Computed values

The band of the O-H stretch of OH bonded to Si (2 modes per cell) at the reacting site before the step O-H* + SiMe2(NMe2)2 → O-SiMe(NMe2)2* + CH4 on amorphous SiO2 slab bearing 4.1 OH per square nanometer of surface (simulation cell of 1.5 nm²) was studied in r2SCAN+rVV10 (remark: one small patch, and a learned potential made the glass), where its avg. bond length (stretching bonds) equals 0.959 Å and its longitudinal Cartesian force constant between the bonded atoms equals 50.8 eV/Å².